| Crystal | Symmetry | Functional | Average volume per atom [A^3/atom] |
|---|---|---|---|
| Ba₅Sb₃ | P6₃/mcm | r²SCAN | 43.4 |
| tellurium disulfide | R3̄m | r2SCAN+rVV10 | 24.9 |
| K3Ag9Sb4S12 | I-4 | r²SCAN | 24.7 |
| Y₄Zr₃O₁₂ | P1̄ | r2SCAN+rVV10 | 13.2 |